DFT results

r2SCAN gives monoclinic BCaO5Ru (space group #15) an energy separation to the next valence band of the same spin of 0.00 eV. r2SCAN predicts that tetragonal Ag2O2Zn (space group #96) has a r2SCAN band gap without spin-orbit coupling of 0.53 eV. r2SCAN predicts that CoRuSn4 (space group I422) (remark: metallic, and in good metals electrons carry most of the heat) has a K/G of 1.73, a longitudinal sound velocity vL of 4.66 km s⁻¹, a transverse elastic wave velocity vt of 2.67 km s⁻¹, a Debye velocity of 2.96 km s⁻¹, a TD of 330 K and a theoretical minimum κL of 0.78 W m⁻¹ K⁻¹. r2SCAN gives hexagonal La4MnOSe6 (space group #186) a mean-field transition temperature TMF of 83 K, a θCW of -94 K, an energy width of the spin-wave spectrum of 8.0 meV and a fastest spin-wave speed of 4.3 km s⁻¹. r2SCAN predicts that rhombohedral AmO12Rb2Te3 (space group #166) has a total magnetic moment per atom of 0.00 μB/atom. r2SCAN+rVV10 predicts that orthorhombic LiPuRbTe3 (space group #63) has an average QTAIM atomic volume of Rb of 29.3 Å³, an average QTAIM atomic volume of Li of 3.8 Å³, an average QTAIM atomic volume of Pu of 22.2 Å³ and an average QTAIM atomic volume of Te of 49.5 Å³. r2SCAN+rVV10 predicts that monoclinic Cl4RbSb (space group #14) has an energy above the convex hull of 5 meV per atom, a crystal binding energy relative to isolated atoms of 3.01 eV per atom, a mass per unit volume of 3.30 g/cm^3 and a formation energy E_f calculated with spin–orbit coupling (SOC) of -1.526 eV per atom. r2SCAN gives orthorhombic B2H8Sr (space group #60) a rigidity modulus of 7.5 GPa, a Young's modulus E of 20.3 GPa, a Poisson ratio (ν) of 0.36, a mass per unit volume of 1.75 g/cm^3, an incompressibility K of 23.5 GPa and an elastic anisotropy index Aᵁ of 0.62. r2SCAN predicts that monoclinic BBaCaFO3 (space group #8) has a CBM effective mass of 0.58 mₑ. r2SCAN+SOC predicts that orthorhombic AlCMn2Y (space group #63) has a magnetocrystalline anisotropy coefficient of 0.31 MJ/m³ and a magnetic anisotropy ΔE of 0.073 meV per magnetic atom. r2SCAN predicts that La2PdZn5 (space group Cmcm) has a L* of 82, an a* coordinate in CIELAB color space of 1, a CIELAB b* of 7 and a chroma C* of 7. r2SCAN gives hexagonal AlB10Ta4 (space group #191) a product of resistivity and electron mean free path along the least favourable axis of 16.9 ×10⁻¹⁶ Ω m². r2SCAN gives Y3PdAl2 (space group P4/mmm) a principal EFG component Vzz at the Pd site of -3.06 ×10²¹ V/m², a Pd quadrupolar asymmetry parameter ηQ of 0.00, a modulus of the palladium nuclear quadrupole coupling e²Qq/h of 48.9 MHz, a maximum palladium nuclear quadrupole resonance (NQR) frequency of 14.7 MHz, a principal EFG component Vzz at the Al site of -0.27 ×10²¹ V/m² and an Al quadrupolar asymmetry parameter ηQ of 0.00. r2SCAN gives monoclinic Al2CaO4 (space group #4) a compression modulus of 86 GPa. HSE06 gives monoclinic AgBr4CoRb (space group #11) a calculated Eg^dir of 3.57 eV. r2SCAN gives tetragonal Ca2PdPt4Sb3 (space group #115) a Fermi-level DOS including spin-orbit effects of 0.48 per eV per atom.